First-principles data

With r²SCAN+D3(BJ), we obtain for Cs₂RbAg₃As₂ (space group No. 166) (remark: doubtful: it includes the strain energy of another functional's geometry) a formation energy referenced to the R3̄m phases of Cs₃Ag₃As₂ and Rb₃Ag₃As₂ of 25.03 meV atom⁻¹.